First-principles data

NdCuO3 (R-3c) by r2SCAN+U => shear modulus 89 GPa, Young's modulus 229 GPa
TaCuAl (Cmcm), without spin polarization by DFT (r2SCAN) => volume 14 Å³/atom
CdSnSb2 (P-4m2) by r2SCAN+rVV10 => energy of formation 0.0 eV/atom
YHfGe2N5 (P2_1/c) by DFT (r2SCAN) => volume 14 Å³/atom
Zn3TeSe2(312) slab (Imm2) by r2SCAN+rVV10 => surface energy 0.5 J/m2
C13H7N3Se (P2_1) by G0W0 with the Bethe-Salpeter equation (from r2SCAN) => calculated optical gap by G0W0 and the Bethe-Salpeter equation 1.36 eV, energy of the lowest direct exciton by G0W0 and the Bethe-Salpeter equation 1.36 eV, calculated binding energy of the exciton that the optical gap counts 0.80 eV
Be2AlO2N (R3m), O_N by the study of a defect (r2SCAN, against HSE06's band edges) => defect's formation energy in mid-gap, under the growth that favours it 1.33 eV
BaPdSc2O6 (P-31m) by DFT (r2SCAN) => net moment 0.0 μB/atom
Fe5Pd (P4/nmm) by DFT (r2SCAN) => largest atomic moment 3.14 μB, magnetisation 2.19 T, size of the spin polarisation at Fermi level 64 %, lead of parallel spins over the best other order 39 meV per magnetic atom
CsNa3S10(110) slab (P2_1/c) by DFT (r2SCAN) (remark: may be polar) => surface energy 0.2 J/m2
ZnGe2(NH3)2(CH3)2SeS3 (P1) by G₀W₀@r2SCAN => least direct gap by G0W0 from r2SCAN 4.97 eV, excess of the least direct gap over the band gap by G0W0 from r2SCAN 0.05 eV
C8HS (P1), without spin polarization by r2SCAN+rVV10 => volume 11 Å³/atom
Ti2O3(011) slab (Immm) by DFT (r2SCAN) => work function 3.4 eV; vs experimental value: Ti2O3 (R-3c): work function 3.9 eV (single crystal, (10-12) face, UHV cleaved)
Ni8MnAlO8(BO3)2 (Pm) by hybrid DFT (HSE06) => volume 9 Å³/atom
Al2C (P63/mmc), no spin by DFT (r2SCAN) => energy of formation -0.1 eV/atom
MgB2C3 (C2/c) by DFT (r2SCAN) => bulk modulus 157 GPa